First-principles data

tetragonal ordered Mg₀.₂Cd₀.₈S₀.₂Te₀.₈ [I4̄m2, #119], in the unit cell of MgHg₄STe₄ | B3PW91 | calculated minimum direct band gap 2.103 eV
3R-molybdenum(IV) selenide, uniaxially strained by +2% along [0001] | DFT (LDA) | calculated minimum direct band gap 1.562 eV [measured: unstrained MoSe2 (P63/mmc): smallest direct gap 1.42 eV (bulk)]
triclinic C₈H₁₀N₂O₆ [P1, #1], uniaxially strained by +1.2% along [100] | r2SCAN+D3(BJ) | calculated minimum direct band gap 3.235 eV
monoclinic ZnSnSeTe [P2₁/m, #11] | DFT-HSE06 | calculated minimum direct band gap 1.282 eV